Calculations on the (10-10) surface of SrMgAu2Ga2 (P-3m1) (3.9 Å film) with HSE (remark: doubtful) yield a density of electronic states g(E) within roughly 0.2 eV on either side of the Fermi level of 0.488 states/eV per atom.
Calculations on the (100) surface of V5Al3 (I4/mmm) (9.1 Å film) with r²SCAN+D3(BJ)-ATM yield a density of electronic states g(E) within roughly 0.2 eV on either side of the Fermi level of 0.816 states/eV per atom.
Calculations on a 2D sheet of Ge$_2$SbSe$_3$ (P2$_1$/m, #11) (N = 2 layers) with r²SCAN+rVV10 yield a density of electronic states g(E) within roughly 0.2 eV on either side of the Fermi level of 0.194 states/eV per atom.
With WC, we obtain for Ti$_4$AuInC$_2$ (P$\bar{6}$m2, #187) a density of electronic states g(E) within roughly 0.2 eV on either side of the Fermi level of 0.693 states/eV per atom.
Calculations on the (100) surface of Ca3Ag2 (P4/mbm) (12.0 Å film) with DFT-LDA yield a density of electronic states g(E) within roughly 0.2 eV on either side of the Fermi level of 0.654 states/eV per atom.
Calculations on a (110)-oriented YScAgCu surface (P4mm, #99) (9.5-Å-thick slab) with r²SCAN yield a density of electronic states g(E) within roughly 0.2 eV on either side of the Fermi level of 0.819 states/eV per atom.
Calculations on a (111)-oriented Sc$_6$Si$_2$C surface (Fm$\bar{3}$m, #225) (15.0-Å-thick slab) with r²SCAN yield a density of electronic states g(E) within roughly 0.2 eV on either side of the Fermi level of 1.021 states/eV per atom.
Calculations on TaMo (P4/nmm, #129) with HSE yield a density of electronic states g(E) within roughly 0.2 eV on either side of the Fermi level of 0.602 states/eV per atom.
Calculations on a (100)-oriented CaPd$_4$Bi$_2$ surface (P4$_2$/mnm, #136) (4.0-Å-thick slab) with HSE yield a density of electronic states g(E) within roughly 0.2 eV on either side of the Fermi level of 0.510 states/eV per atom.
With WC, we obtain for a (100)-oriented SrNiGe$_2$ surface (Cmmm, #65) (10.3-Å-thick slab) a density of electronic states g(E) within roughly 0.2 eV on either side of the Fermi level of 0.580 states/eV per atom.
Calculations on a (100)-oriented Co$_5$Pt$_4$ surface (I4/mmm, #139) (7.8-Å-thick slab) with HSE (remark: doubtful: the cells may be in different spin or electronic states, so their differences needn't come from the stated change) yield a density of electronic states g(E) within roughly 0.2 eV on either side of the Fermi level of 0.300 states/eV per atom and an electron spin polarization in an energy window around E$_F$ of -21.59 %.
Calculations on a (101) film of Sc2Sb (about 7 Å thick) with r²SCAN yield a density of electronic states g(E) within roughly 0.2 eV on either side of the Fermi level of 1.059 states/eV per atom.
With rMS-RPBEl, we obtain for a slab model of the (001) surface of La$_8$PdSn$_2$ (~13 Å thick, indexed on the ordered crystal's axes) a density of electronic states g(E) within roughly 0.2 eV on either side of the Fermi level of 1.018 states/eV per atom.
Calculations on CeRuSi$_3$ (I4mm, #107) with HSE yield a density of electronic states g(E) within roughly 0.2 eV on either side of the Fermi level of 0.328 states/eV per atom.
With HSE, we obtain for the (11-20) surface of Cu2SnP2 (P-3m1) (5.7 Å film) a density of electronic states g(E) within roughly 0.2 eV on either side of the Fermi level of 0.428 states/eV per atom.
Calculations on CaLaZn (I4mm, #107) with GGA-PBEsol yield a density of electronic states g(E) within roughly 0.2 eV on either side of the Fermi level of 0.817 states/eV per atom and an average v$_F$ of 2.912 10⁵ m/s.
With vdW-DF2, we obtain for a (110)-oriented NbCo$_2$Cu surface (Fm$\bar{3}$m, #225) (4.1-Å-thick slab) a density of electronic states g(E) within roughly 0.2 eV on either side of the Fermi level of 1.059 states/eV per atom.
Calculations on Ti$_3$N (R$\bar{3}$c, #167) with vdW-DF3-opt1 yield a density of electronic states g(E) within roughly 0.2 eV on either side of the Fermi level of 0.826 states/eV per atom.
With DFT-LDA, we obtain for a (101)-oriented AuAg$_2$S$_2$ surface (I4/mmm, #139) (10.8-Å-thick slab) a density of electronic states g(E) within roughly 0.2 eV on either side of the Fermi level of 0.280 states/eV per atom.
Calculations on the (10-10) surface of Mg2IrAl3 (P63/mmc) (4.5 Å film) with MS-PBEl yield a density of electronic states g(E) within roughly 0.2 eV on either side of the Fermi level of 0.556 states/eV per atom.
With r²SCAN+SOC, we obtain for a (100)-oriented Ba$_2$CuN$_2$ surface (I4/mmm, #139) (4.0-Å-thick slab) a density of electronic states g(E) within roughly 0.2 eV on either side of the Fermi level of 1.107 states/eV per atom.
With r²SCAN, we obtain for a slab model of the (001) surface of TiNiCu$_2$ (~10 Å slab cut parallel to {001} of the tetragonal parent structure, with Ag occupying the outermost Cu sites) a density of electronic states g(E) within roughly 0.2 eV on either side of the Fermi level of 0.520 states/eV per atom.
Calculations on a (100)-oriented SrAu$_3$Si$_2$ surface (C2/m, #12) (21.9-Å-thick slab) with GGA-PBEsol yield a density of electronic states g(E) within roughly 0.2 eV on either side of the Fermi level of 0.346 states/eV per atom.
With rev-vdW-DF2, we obtain for a sheet of MoReSe4 (Cm) (1 layer) (remark: doubtful: the average over energy may be far from the value at the Fermi level itself, and can even change the other way) a density of electronic states g(E) within roughly 0.2 eV on either side of the Fermi level of 0.426 states/eV per atom.